{"formula": "Sr2RbCsI6", "sg": "P4/mmm", "case": "pressure: 4 GPa", "xc": "HSE06", "theoretical direct band gap [eV]": 4.891}
{"formula": "Al4Se3S", "sg": "P3m1", "xc": "HSE06@PBE", "theoretical direct band gap [eV]": 3.083}